DFT results

CaIrFeGe2 (I-4m2), Ru substituting for Fe, 1 in 5
functional: SCAN+rVV10
remark: doubtful: it includes the strain energy of another functional's geometry
substitution energy: -0.97 eV

Pt₂Te (0001) surface (P6₃/mmc), 17.4 Å slab
functional: HISS
density of states within about 0.2 eV of the Fermi level: 0.240 states/eV per atom

GaAlBP3 (Cm), neutral Ga vacancy (site 2 of 2), 36-atom cell
functional: DFT-HSE06
theoretical widest gap near the Fermi level: 0.962 eV
theoretical gap between filled and empty levels: 0.000 eV

Sc₂In₃ (100) surface (P4/m), 3.5 Å slab
functional: DFT (LDA)
remark: doubtful
density of states within about 0.2 eV of the Fermi level: 1.143 states/eV per atom